DFT results

DFT (PBE) predicts that Al6As4SbP [Cm, No. 8] has a mean distance from Sb to its 4 nearest neighbours of 2.639 Å and a mean distance from P to its 4 nearest neighbours of 2.419 Å.
r2SCAN meta-GGA predicts that Ga3Al5Sb2As6 [Cm] has a mean distance from Sb to its 4 nearest neighbours of 2.614 Å and a mean distance from As to its 4 nearest neighbours of 2.477 Å.
DFT (PBE) predicts that InGa2AlSb3As [Cm, No. 8] has a mean distance from Sb to its 4 nearest neighbours of 2.723 Å and a mean distance from As to its 4 nearest neighbours of 2.607 Å.
DFT (PBE) gives Ga2AlN2Sb [Cm, No. 8] a mean distance from Sb to its 4 nearest neighbours of 2.817 Å.
r2SCAN meta-GGA predicts that In2Al8P5Sb2As3 [Cm, No. 8] has a mean distance from Sb to its 4 nearest neighbours of 2.641 Å and a mean distance from As to its 4 nearest neighbours of 2.507 Å.
DFT (PBE) gives InGa2Al2Sb2As3 [Cm] a mean distance from Sb to its 4 nearest neighbours of 2.687 Å and a mean distance from As to its 4 nearest neighbours of 2.554 Å.
r2SCAN meta-GGA predicts that Al6PSb5 [Pm, No. 6] has a mean distance from Sb to its 4 nearest neighbours of 2.661 Å.
DFT (PBE) gives MnCoSb4 [P2/m, No. 10] a mean distance from Sb to its 4 nearest neighbours of 2.687 Å.
DFT (PBE) predicts that GaAlSbAs [Cm] has a mean distance from Sb to its 4 nearest neighbours of 2.664 Å and a mean distance from As to its 4 nearest neighbours of 2.518 Å.